compound & space group & case & functional & remark & result \\
\hline
B$_{6}$P & R$\bar{3}$m, No. 166 & carbon-for-phosphorus substitution, 1 out of 4 & HSE06+D3(BJ) & doubtful & net spin moment of the cell 0.250 μB; largest spin moment on one atom 0.013 μB \\
ordered Ga$_{0.5}$Al$_{0.5}$Te & - & neutral antisite gallium on the tellurium sublattice (next to 3 Ga) in a sheet, -0.8% in-plane biaxial strain, 36-atom supercell & optB88-vdW & doubtful & net spin moment of the cell 0.955 μB \\
FePCl & Pmn21 & neutral Fe interstitial, 24-atom cell & GGA-PBEsol & - & net spin moment of the cell 2 μB; largest spin moment on one atom 1.460 μB \\
Mg4TiSiO8 & P3m1 & F substituting for O (site 1 of 4), 4.17% F & GGA-PBEsol & - & net spin moment of the cell 0.995 μB; largest spin moment on one atom 0.592 μB \\
ordered Ta$_{0.5}$Nb$_{0.5}$P & Imm2, No. 44 & neutral vacancy on the phosphorus sublattice (next to 4 Nb and 2 Ta), supercell size: 36 atoms & vdW-DF-C09 & doubtful & net spin moment of the cell 0.004 μB; largest spin moment on one atom 0.000 μB \\
Mo4SSe3Te4 & P3m1 & neutral Mo-on-Se antisite (site 3 of 3), 48-atom cell & rVV10 & doubtful & net spin moment of the cell 0.110 μB; largest spin moment on one atom 0.039 μB \\
ordered In$_{1.5}$Al$_{0.5}$O$_{3}$ & R3, No. 146 & tungsten-for-indium substitution (site 1 of 3), 1 out of 12 & DFT-LDA & doubtful: the moment doesn't fit the electron count, so bands are partly filled on this k-mesh & net spin moment of the cell 2.463 μB; largest spin moment on one atom 1.599 μB \\
Mg2GeSiO6 & R3 & neutral Mg vacancy (site 1 of 2), 40-atom cell & GGA-PBEsol & - & net spin moment of the cell 2 μB; largest spin moment on one atom 0.237 μB \\
ordered In$_{0.5}$Ga$_{0.5}$S & P$\bar{6}$m2, No. 187 & neutral vacancy on the gallium sublattice, supercell size: 32 atoms & PBE+D3(BJ) & doubtful: the moment doesn't fit the electron count, so bands are partly filled on this k-mesh & net spin moment of the cell 0.502 μB; largest spin moment on one atom 0.045 μB \\
ilmenite NiTiO3 & R-3 & neutral Ni vacancy, 40-atom cell & GGA-PBE & doubtful & net spin moment of the cell 12 μB \\
KBBF (KBe$_{2}$BO$_{3}$F$_{2}$) & R32, No. 155 & silicon-for-boron substitution, 1 out of 4 & GGA-PBE & - & net spin moment of the cell 1 μB; largest spin moment on one atom 0.250 μB \\
In$_{4}$Ga$_{2}$P$_{3}$Sb$_{3}$ & P3m1, No. 156 & titanium-for-gallium substitution (next to 4 P), 16.7% Ti doping & DFT-LDA & doubtful: the moment doesn't fit the electron count, so bands are partly filled on this k-mesh & net spin moment of the cell 1.21 μB; largest spin moment on one atom 0.809 μB \\
cubic BaF2 & Fm-3m & neutral Ba vacancy, 24-atom cell & GGA-PBEsol & - & net spin moment of the cell 2 μB; largest spin moment on one atom 0.152 μB \\
In5AlP6 & P-4m2 & neutral P vacancy (site 2 of 3), 24-atom cell & revPBE+D3(BJ) & doubtful: the moment doesn't fit the electron count, so bands are partly filled on this k-mesh & net spin moment of the cell 0.852 μB; largest spin moment on one atom 0.041 μB \\
BaSrTi$_{2}$O$_{6}$ & Cm, No. 8 & nitrogen-for-oxygen substitution (site 4 of 4), 16.7% N doping & PBE+U & - & net spin moment of the cell 1 μB; largest spin moment on one atom 0.382 μB \\
In8O11N & P1 & close pair & DFT-LDA & - & net spin moment of the cell 2 μB; largest spin moment on one atom 0.637 μB \\